First-principles data

Ag3 Al2 Cu1 (#156) by r²SCAN-L => electronic DOS in a window of about ±0.2 eV centered on the Fermi energy 0.262 states/eV per atom
Al1 Nb1 Zn2 (#123) by PBEsol => electronic DOS in a window of about ±0.2 eV centered on the Fermi energy 0.237 states/eV per atom, mean magnitude of the group velocity on the Fermi surface 6.601 10⁵ m/s, Voigt–Reuss–Hill shear modulus 91.32 GPa, VRH Young's modulus 224.7 GPa, elastic modulus C11 248.8 GPa, elastic modulus C12 83.28 GPa
PtSn2 (Pnnm) by OFR2 => electronic DOS in a window of about ±0.2 eV centered on the Fermi energy 0.496 states/eV per atom
ZrAgInAl (Pmmm) by MS-B86bl => electronic DOS in a window of about ±0.2 eV centered on the Fermi energy 0.362 states/eV per atom, mean magnitude of the group velocity on the Fermi surface 5.983 10⁵ m/s
Al3 Cu1 Ni1 Pt1 (#99) by SCAN => electronic DOS in a window of about ±0.2 eV centered on the Fermi energy 0.298 states/eV per atom
Hf1 In1 Zr1 (#129), -3.6% equibiaxial strain in (110), other strain components zero by r²SCAN+SOC => electronic DOS in a window of about ±0.2 eV centered on the Fermi energy 0.781 states/eV per atom
Ga1 Mo1 Ni1 (#189), constrained to the TaNiGa lattice by HSE03 => electronic DOS in a window of about ±0.2 eV centered on the Fermi energy 0.933 states/eV per atom
TaMn4Pt (F-43m) by r²SCAN+rVV10 (remark: doubtful: the average over energy may be far from the value at the Fermi level itself, and can even change the other way) => electronic DOS in a window of about ±0.2 eV centered on the Fermi energy 1.199 states/eV per atom
C2 N1 V3 (#71), +1% (001) biaxial strain by rVV10 => electronic DOS in a window of about ±0.2 eV centered on the Fermi energy 0.655 states/eV per atom
L12 HfIr₃, +2.25% shear deformation between [001] and [110] by AM05 => electronic DOS in a window of about ±0.2 eV centered on the Fermi energy 0.681 states/eV per atom, mean magnitude of the group velocity on the Fermi surface 5.094 10⁵ m/s, E(ε) − E(0) 5.565 meV per atom, τ 5.285 GPa
Hf3 Sn1 (#223), constrained to the Nb₃Sn lattice by r2SCAN => electronic DOS in a window of about ±0.2 eV centered on the Fermi energy 0.984 states/eV per atom
Mg2 Sc1 Sn1 (#123), at 2 gigapascals by LDA => electronic DOS in a window of about ±0.2 eV centered on the Fermi energy 0.361 states/eV per atom, mean magnitude of the group velocity on the Fermi surface 6.492 10⁵ m/s
Au1 Cu5 Ga2 (#139) by HSE06 => electronic DOS in a window of about ±0.2 eV centered on the Fermi energy 0.238 states/eV per atom
Rh1 Si1 (#198), constrained to the CoSi lattice by TM => electronic DOS in a window of about ±0.2 eV centered on the Fermi energy 0.096 states/eV per atom
Co2 Fe3 Ni1 (#65) by HSE06 (remark: doubtful: the cell isn't fully relaxed) => electronic DOS in a window of about ±0.2 eV centered on the Fermi energy 0.250 states/eV per atom, spin polarisation in the vicinity of the Fermi level -17.09 %, maximum site-projected spin moment 3.407 Bohr magnetons
S3 Sb1 Y4 (#139) by HSE12s (remark: doubtful: the average over energy may be far from the value at the Fermi level itself, and can even change the other way) => electronic DOS in a window of about ±0.2 eV centered on the Fermi energy 0.373 states/eV per atom
Hf2NiIr (Fm-3m) by PBEsol => electronic DOS in a window of about ±0.2 eV centered on the Fermi energy 0.800 states/eV per atom
Cu2GeS3 (Imm2), -1.2% uniaxial strain along [001] by SOGGA => electronic DOS in a window of about ±0.2 eV centered on the Fermi energy 0.091 states/eV per atom, E(ε) − E(0) 0.493 meV per atom, σ (uniaxial, tension positive) -0.633 GPa
Sc3Ir2In3 (P-62m) by mBEEF => electronic DOS in a window of about ±0.2 eV centered on the Fermi energy 0.599 states/eV per atom
O2 Sc1 (#2) by r2SCAN => electronic DOS in a window of about ±0.2 eV centered on the Fermi energy 0.313 states/eV per atom
Ag1 Cu1 Ta1 (#129) by r2SCAN => electronic DOS in a window of about ±0.2 eV centered on the Fermi energy 0.443 states/eV per atom, directionally averaged bare plasma frequency 5.423 eV, unscreened plasma energy in the basal plane 6.037 eV, Drude plasma energy ħω_p along the c axis 3.917 eV, ρ × λ (directional average) 11.39 10⁻¹⁶ Ω m², product of resistivity and electron mean free path in the ab plane 9.113 10⁻¹⁶ Ω m²
In1 O1 Sc1 Y2 (#123) by mBEEF => electronic DOS in a window of about ±0.2 eV centered on the Fermi energy 0.721 states/eV per atom
Ir1 Mn1 Ni1 Ta1 (#47), constrained to the VMnIrNi lattice by optB86b-vdW => electronic DOS in a window of about ±0.2 eV centered on the Fermi energy 0.870 states/eV per atom, mean magnitude of the group velocity on the Fermi surface 3.134 10⁵ m/s, spin polarisation in the vicinity of the Fermi level 6.42 %, maximum site-projected spin moment 1.819 Bohr magnetons
Zr2As (I4/mmm), -2% uniaxial strain along [001] by LAK => electronic DOS in a window of about ±0.2 eV centered on the Fermi energy 0.585 states/eV per atom
Al2 Co3 Zn1 (#123), constrained to the MgCo₃Al₂ lattice by PBEsol => electronic DOS in a window of about ±0.2 eV centered on the Fermi energy 0.421 states/eV per atom, directionally averaged bare plasma frequency 3.764 eV, unscreened plasma energy in the basal plane 3.983 eV, Drude plasma energy ħω_p along the c axis 3.283 eV, ρ × λ (directional average) 15.50 10⁻¹⁶ Ω m², product of resistivity and electron mean free path in the ab plane 13.69 10⁻¹⁶ Ω m²
Au4 Ge1 Mg2 Zr1 (#123) by LDA => electronic DOS in a window of about ±0.2 eV centered on the Fermi energy 0.394 states/eV per atom
Co1 Ge2 Hf2 Pt1 (#156) by PBEsol => electronic DOS in a window of about ±0.2 eV centered on the Fermi energy 0.484 states/eV per atom, Voigt–Reuss–Hill shear modulus 67.48 GPa, VRH Young's modulus 178.5 GPa, elastic modulus C11 269.3 GPa, elastic modulus C12 167.9 GPa, elastic modulus C13 111.6 GPa
Ba1 Cd1 Pt2 (#166) by LDA => electronic DOS in a window of about ±0.2 eV centered on the Fermi energy 0.442 states/eV per atom, mean magnitude of the group velocity on the Fermi surface 6.654 10⁵ m/s
Au7Co (Fm-3m) by optB86b-vdW (remark: not the ground state) => electronic DOS in a window of about ±0.2 eV centered on the Fermi energy 0.656 states/eV per atom, spin polarisation in the vicinity of the Fermi level -47.79 %, maximum site-projected spin moment 1.846 Bohr magnetons
Ag1 Cu2 Ir1 (#123), at 5 gigapascals by r2SCAN => electronic DOS in a window of about ±0.2 eV centered on the Fermi energy 0.855 states/eV per atom, mean magnitude of the group velocity on the Fermi surface 3.662 10⁵ m/s
Ni2 Si2 Ta1 (#139), constrained to the HfNi₂Si₂ lattice by BLYP => electronic DOS in a window of about ±0.2 eV centered on the Fermi energy 0.536 states/eV per atom
TaAl (Immm) by AM05 => electronic DOS in a window of about ±0.2 eV centered on the Fermi energy 0.688 states/eV per atom, mean magnitude of the group velocity on the Fermi surface 4.722 10⁵ m/s